{"compound": "lanthanum titanium manganese boride LaTiMnB2", "space_group": "No. 22", "method": "BLYP", "remark": "doubtful: it includes the strain energy of another functional's geometry", "ΔE_mix vs. I4/mmm LaMn2B2 and I4/mmm LaTi2B2 [meV/atom]": 56.48}